Crystal & Case & Method & Remark & Result \\
\hline
amorphous InGaZnO$_{4}$ cooled from the melt at 270 K/ps & In atom (with a share of the trapped electrons; neighbours O at 2.10, 2.13, 2.31 and 2.34 Å; nearest metal Zn at 2.85 Å; 2.83 Å from the defect) at interstitial H (charge -1; as a hydroxyl; nearest metals Zn at 2.5 Å, Ga at 2.6 Å, Zn at 2.6 Å, Ga at 2.8 Å and In at 2.8 Å) & HSE06 on r2SCAN geometries & such values missed their lab check, which had only other elements; a learned potential made the glass; it may ionize in a larger cell; metals trap two of the electrons, and in HSE06 such forms are almost never as stable as charge +1 & quadrupole coupling C_Q of ¹¹⁵In -281 MHz; field-gradient asymmetry η 0.35 \\
amorphous In-Ga-Zn oxide (In:Ga:Zn = 4:1:1) & In atom (bonded to 5 O; 2.57 Å from the defect) at an O vacancy (charge +2; the missing O was bonded to 4 In; nearest metals In at 2.3 Å, In at 2.3 Å, In at 2.5 Å, In at 2.6 Å and Ga at 3.7 Å) & LAK on r2SCAN geometries & such values missed their lab check, which had only other elements; a learned potential made the glass & quadrupole coupling C_Q of ¹¹⁵In 271 MHz \\
amorphous In-Ga-Zn oxide (In:Ga:Zn = 2:2:1) & In atom (bonded to 4 O; 3.92 Å from the defect) at interstitial H (charge +1; as a hydroxyl; nearest metals In at 2.5 Å, In at 2.7 Å, In at 2.7 Å, In at 2.7 Å and Zn at 2.7 Å) & LAK on r2SCAN geometries & such values missed their lab check, which had only other elements; a learned potential made the glass; includes a lasting rearrangement of the glass & quadrupole coupling C_Q of ¹¹⁵In -317 MHz \\
a-In$_{2}$O$_{3}$ & In atom (bonded to 6 O at 2.13 to 2.29 Å), quenched, defect-free, sample ID 3 & HSE06 on r2SCAN geometries & such values missed their lab check, which had only other elements; a learned potential made the glass & quadrupole coupling C_Q of ¹¹⁵In 173 MHz \\
amorphous In-Ga-Zn oxide (In:Ga:Zn = 2:1:1) & In atom (bonded to 5 O; 2.63 Å from the defect) at interstitial H (charge -1; as a hydroxyl; nearest metals In at 2.6 Å, In at 2.7 Å, Zn at 2.8 Å, Ga at 2.8 Å and Zn at 3.2 Å) & HSE06 on r2SCAN geometries & such values missed their lab check, which had only other elements; a learned potential made the glass; it may ionize in a larger cell; metals trap two of the electrons, and in HSE06 such forms are almost never as stable as charge +1; the sign means little, as η is near 1 & quadrupole coupling C_Q of ¹¹⁵In -183 MHz \\
amorphous In-Ga-Zn oxide (In:Ga:Zn = 5:1:3) & In atom (bonded to 5 O; to 6 O without the defect; 3.84 Å from the defect) at an O vacancy holding one H (charge +1; as H on metal; the missing O was bonded to 3 In and 1 Zn; nearest metals In at 1.9 Å, In at 2.5 Å, In at 2.5 Å, Zn at 2.6 Å and In at 3.3 Å) & DFT (r2SCAN) & such values missed their lab check, which had only other elements; a learned potential made the glass; includes a lasting rearrangement of the glass & quadrupole coupling C_Q of ¹¹⁵In -207 MHz; field-gradient asymmetry η 0.28 \\
amorphous In-Zn oxide (In:Zn = 1:1) & In atom (bonded to 4 O and 1 H; to 5 O without the defect; 2.16 Å from the defect) at an O vacancy holding two H (charge +2; as one H on metal and a hydroxyl; the missing O was bonded to 4 In; nearest metals In at 1.9 Å, In at 2.2 Å, In at 2.3 Å, In at 2.3 Å and Zn at 3.5 Å) & HSE06 on r2SCAN geometries & such values missed their lab check, which had only other elements; a learned potential made the glass & quadrupole coupling C_Q of ¹¹⁵In -251 MHz \\
amorphous In-Zn oxide (In:Zn = 1:3) & In atom (bonded to 6 O; 3.59 Å from the defect) at an O vacancy holding two H (charge +2; as one H on metal and a hydroxyl; the missing O was bonded to 1 In and 3 Zn; nearest metals Zn at 2.0 Å, Zn at 2.3 Å, Zn at 2.4 Å, In at 2.4 Å and Zn at 3.2 Å) & DFT (r2SCAN) & such values missed their lab check, which had only other elements; a learned potential made the glass; the sign means little, as η is near 1 & quadrupole coupling C_Q of ¹¹⁵In -108 MHz; field-gradient asymmetry η 0.95 \\